First-principles data

We ran r²SCAN on WRuCu (space group I4mm) and found that its density of states within about 0.2 eV of the Fermi energy is 0.904 states/eV per atom and its avg. Fermi velocity v_F is 2.209 10⁵ m/s.